Calculated properties

crystal & method & remark & vacancy-mediated migration barrier of substitutional S on Rh sites, as an S–vacancy pair [eV] & migration barrier of the S interstitial or interstitialcy [eV] \\
\hline
diffusion of sulfur in bulk rhodium & DFT-PBEsol & the same calculation in r2SCAN missed its lab check & 1.11 & 1.97 \\